Calculated properties

1. AuSb (P63/mmc): r2SCAN permittivity at 633 nm (ε1) -13, permittivity at 633 nm (ε2) 18
2. CrRhV (P4/nmm): r2SCAN permittivity at 633 nm (ε1) 8.1, permittivity at 633 nm (ε2) 37
3. GeNiTm (Pnma): r2SCAN permittivity at 633 nm (ε1) 2.9, permittivity at 633 nm (ε2) 17
4. MgPtZn (P-62m): r2SCAN permittivity at 633 nm (ε1) -18, permittivity at 633 nm (ε2) 15
5. Ti3Co2Rh (P4/mmm): r2SCAN permittivity at 633 nm (ε1) 11, permittivity at 633 nm (ε2) 17
6. In4Rh2Y3 (P-6): r2SCAN permittivity at 633 nm (ε1) 4.4, permittivity at 633 nm (ε2) 21
7. BaAu2Bi2 (P4/nmm): r²SCAN+rVV10 permittivity at 633 nm (ε1) -0.46, permittivity at 633 nm (ε2) 20
8. Ag4F3 (Amm2): r2SCAN permittivity at 633 nm (ε1) 1.7, permittivity at 633 nm (ε2) 3.7
9. AlAu5Cu (Cmcm): r2SCAN permittivity at 633 nm (ε1) -11, permittivity at 633 nm (ε2) 16
10. CuMgNi (Imma): r2SCAN permittivity at 633 nm (ε1) -12, permittivity at 633 nm (ε2) 18
11. Ag2Al6Pd (Immm): r2SCAN permittivity at 633 nm (ε1) -5.9, permittivity at 633 nm (ε2) 4.3
12. B2O6RhSr (R-3): r2SCAN permittivity at 633 nm (ε1) 4.7, permittivity at 633 nm (ε2) 0.97
13. Cu2Hf3Zn9 (Immm): r2SCAN permittivity at 633 nm (ε1) -4.4, permittivity at 633 nm (ε2) 16
14. Ag2Ni4Si7 (C2/m): r2SCAN permittivity at 633 nm (ε1) 4.5, permittivity at 633 nm (ε2) 19
15. TaTi8 (I4/mmm): r2SCAN permittivity at 633 nm (ε1) -0.82, permittivity at 633 nm (ε2) 18
16. Cu6Eu2P5 (I4/mmm): r2SCAN permittivity at 633 nm (ε1) 8.3, permittivity at 633 nm (ε2) 11